RuCuCo2Al4 in I4/mmm, neutral Ru vacancy, 32-atom cell / r2SCAN+SOC / N(E) within ~0.4 eV of E_F 0.371 states/eV per atom